compound & symmetry & system & theory & remark & result \\
\hline
gallium(II) sulfide & R-3m, no. 166 & zinc substitutional on sulfur, site fraction 1/14 & r²SCAN & doubtful: it includes the strain energy of another functional's geometry & substitution energy 4.38 eV \\
Mo1 Nb2 Ni1 & P4/mmm, no. 123 & tantalum substitutional on niobium, site fraction 1/16 & SevenNet-l3i5 (machine-learned potential) & doubtful: the result may have an error that comes from the set-up or the analysis & substitution energy -0.34 eV \\
Ga2 In1 Zr2 & P4/mbm, no. 127 & lead substitutional on gallium, site fraction 1/12 & r²SCAN & - & density of states within about 0.4 eV of the Fermi level 0.491 states/eV per atom \\
SrSn2Ge2 & - & (11-20) film, about 10 Å thick (on the ordered crystal's own axes), with Al for the outermost Sn & SOGGA & - & work function 3.36 eV \\
Nb2CN & P3m1 & neutral Nb vacancy (site 2 of 4), 32-atom cell & mBEEF & - & density of states within about 0.4 eV of the Fermi level 0.317 states/eV per atom \\
calcium metavanadate & C2/m, no. 12 & selenium substitutional on oxygen (site 1 of 3), site fraction 1/36 & GGA-PBEsol & - & substitution energy 3.27 eV \\
ordered Cs0.4Li0.6Br & C2/m, no. 12 & (010) surface, slab thickness = 6.5 Å & MACE-MPA-0 (machine-learned potential) & - & surface energy 0.19 J/m² \\
A15 Nb3Ge & Pm-3n & Fe substituting for Nb, 1 in 24 & r²SCAN & - & substitution energy 0.88 eV \\